[r²SCAN+rVV10 on rev-vdW-DF2 geometries] bare Co(0001) surface, ordered monolayer of the carboxylic acid C13H23F3O2 (R-COOH → RCOO* + ½ H2, R = 12,12,12-trifluorododecyl), Γ = 3.17 molecules nm⁻², 1/cell (remark: not checked against measurements; uncertain by about 0.2 μB): coating-induced spin moment change of the ferromagnetic slab = 0.4 μB per molecule